Calculations on MnP-type NiSi with As substituted on Si sites at the (110) twin boundary (on a Si site at a distance of 1.9 Å from the grain boundary plane, 1 solute atom per 0.68 nm² of boundary) with r²SCAN (remark: not checked against measurements) yield a segregation energy relative to a substitutional site in bulk NiSi (negative = favorable segregation) of -0.01 eV.

With GGA-PBEsol, we obtain for Si substituting for Ni at the coincidence interface of Pnma NiSi(010) with Ta-terminated WC-type TaN(0001) (TaN strained 3.5% and -3% to fit a 5:19 surface-cell match at 7.4°, antisite density one per 1.42 nm²) (remark: not checked against measurements; an idealized interface, with no sites tried inside the TaN) a minimum segregation energy over all sites, relative to a substitutional site in bulk NiSi (negative if bound) of -2.36 eV.